First-principles data

[r2SCAN+rVV10] Cs6BrCl5 in C2/m, #12: E(VB) − E(VB−1) = 0.00 eV
[DFT (r2SCAN)] Zn2Pt2CaBa in P-3m1, #164: modulus of rigidity (G) = 23.8 GPa, Young's modulus E = 63.5 GPa, Poisson ratio = 0.34, density = 8.36 g/cm^3, incompressibility K = 58.4 GPa, A^U = 0.56
[r2SCAN+rVV10] BiSbTe in Pnma, #62: real part of the dielectric function at 633 nm = 7.4, ε2 at 633 nm = 30
[DFT (r2SCAN)] Pd8Sn2As in P4/mmm: E_form = -0.49 eV per atom
[DFT (r2SCAN)] Sn2Mg3Sr in C2/m, #12: number of electrons in occupied 5s states per Sn atom = 1.7, centroid of the occupied Sn 5s PDOS (EF = 0) = -7.33 eV, number of electrons in occupied 5p states per Sn atom = 4.3, centroid of the occupied Sn 5p PDOS (EF = 0) = -2.02 eV
[r2SCAN+rVV10] MgY2Se in R-3m, #166: minimum Y–Se interatomic distance = 2.84 Å, minimum Y–Mg interatomic distance = 3.29 Å
[DFT (r2SCAN)] Sc4AgAl12 in Im-3m: reflection dip wavelength λ_dip = 460 nm, R at the reflectance dip = 54 %
[DFT (r2SCAN)] Ir3Nb in P6_3/mmc, #194: abs. cross section per particle volume (small sphere in water, 400–700 nm) = 5.6 μm²/μm³, abs. cross section per particle volume (small sphere in water, 700–1350 nm) = 3.7 μm²/μm³
[DFT (r2SCAN)] Li2FrH3 in Cmcm, #63: E(VB) − E(VB−1) = 0.00 eV
[DFT (r2SCAN)] Y6As2P3Se in C2/m: ⟨V_Bader⟩(Y) = 15.3 Å3, ⟨V_Bader⟩(As) = 33.2 Å3, ⟨V_Bader⟩(P) = 31.2 Å3, ⟨V_Bader⟩(Se) = 31.8 Å3
[DFT (r2SCAN)] NpU2Na3N6 in C2/m, #12: U magnetic moment = 0.75 Bohr magnetons, Np magnetic moment = 2.25 Bohr magnetons
[DFT (r2SCAN)] ThCr2Si2-type Co2SmSi2: main component Vzz of the EFG tensor at Co = -4.25 ×10²¹ V/m², Co quadrupolar asymmetry parameter ηQ = 0.00, abs(CQ) for Co = 43.1 MHz, frequency of the uppermost Co NQR line = 9.24 MHz, main component Vzz of the EFG tensor at Si = 2.60 ×10²¹ V/m², Si quadrupolar asymmetry parameter ηQ = 0.00